## Ag (100) [Fm-3m]/YSF (0001) [P6_3/mmc] stack, coincidence cell 4
r²SCAN+rVV10 with HSE06 band edges results
remark: this method failed a lab check: a barrier's change between two metals on one substrate
n-SBH: 0.707 eV
p-SBH: 2.83 eV